Computed values

| formula | symmetry | case | functional | result |
|---|---|---|---|---|
| AgFeF5 | C2/c | - | r2SCAN+U | electron density-of-states effective mass 12 m_0; conduction band effective density of states Nc at 300 K 1e+21 cm^-3; separation between the lowest conduction band and the next one of the same spin 1.71 eV; hole mass 2.2 m_0; hole density-of-states effective mass 2.6 m_0; effective density of states in the valence band at 300 K 1.1e+20 cm^-3 |
| CoSe5 | P2/m | - | r²SCAN | worst-axis ρ0λ 71.4 ×10⁻¹⁶ Ω m² |
| Na2HfTe3O12 | R-3m | - | r2SCAN shifted to the HSE06 gap | refractive index perpendicular to the c axis at 589 nm 1.78; refractive index n in the crystallographic c direction at λ = 589 nm 1.84 |
| ScIr2Al | P4/mmm | - | r²SCAN | interband ε2 averaged over 800–2500 nm 39 |
| La3AsO7 | Cmcm | - | r²SCAN | lanthanum 5d occupation number per atom 1.1; barycentre of the filled part of the La 5d band referenced to the valence band edge Ev -2.22 eV; lanthanum 4f occupation number per atom 0.2; barycentre of the filled part of the La 4f band referenced to the valence band edge Ev -1.28 eV; arsenic 4s occupation number per atom 0.8; barycentre of the filled part of the As 4s band referenced to the valence band edge Ev -8.64 eV |
| Fe2RhAl3 | P4/mmm | - | r²SCAN | real permittivity ε′ at 633 nm -0.06; imaginary part of the dielectric function at 633 nm 17 |
| K6U2Mo4O21 | P-1 | - | r2SCAN shifted to the HSE06 gap | n(0) 1.79; electronic contribution to the dielectric constant 3.20; n at 589 nm 1.83; optical anisotropy Δn in the long-wavelength limit 0.043; double refraction for 589 nm light 0.051; reciprocal dispersive power 29 |
| Tm2Zn17 | P6_3/mmc | - | r²SCAN | ħω_p 4.11 eV; RMS Fermi velocity 6.50 ×10⁵ m/s; interconnect figure of merit ρλ 20.4 ×10⁻¹⁶ Ω m²; lowest plasma frequency ωp 4.03 eV; largest principal value of ωp 4.27 eV; figure of merit ρλ along the optimal transport axis 19.2 ×10⁻¹⁶ Ω m² |
| C4H6N4 | C2/c | - | r2SCAN+rVV10 | ΔEf -0.05 eV/atom |
| C4H10N2O | P2_1/c | - | r2SCAN+rVV10 | nitrogen 2p occupation number per atom 4.1; barycentre of the filled part of the N 2p band referenced to the valence band edge Ev -4.81 eV |
| B2AsP | I-42d | - | GW (G0W0@r2SCAN) | calculated minimum direct band gap 2.23 eV; quasiparticle renormalization factor Z at the VBM 0.80; Z(CBM) 0.81; calculated energy gap including spin-orbit interaction 2.01 eV; calculated min. direct gap (incl. SOC) 2.21 eV |
| Pt3CuAg2 | P-3m1 | - | r²SCAN | CIE 1976 lightness 83; redness (a*) 1; b* (CIELAB color) 6; metric chroma C*ab 6 |
| V(SH)S | P2_1/m | - | r2SCAN+rVV10 | me* 4.10 m_0 |
| In15Sn4Bi | P4/mmm | 119Sn nuclear gamma resonance (NGR) spectrum | r²SCAN | mean IS (vs. CaSnO3 or SnO2) 2.83 mm/s |
| BaSn2As2 | R-3m | - | r2SCAN+rVV10 | PDOS(EF) of barium 5d orbitals per eV per atom of Ba 0.003; PDOS(EF) of tin 5s orbitals per eV per atom of Sn 0.004; PDOS(EF) of tin 5p orbitals per eV per atom of Sn 0.006; PDOS(EF) of arsenic 4s orbitals per eV per atom of As 0.002; PDOS(EF) of arsenic 4p orbitals per eV per atom of As 0.008 |
| CaAu3Ga2 | P6_3/mmc | - | r²SCAN | ΔEf -0.49 eV/atom |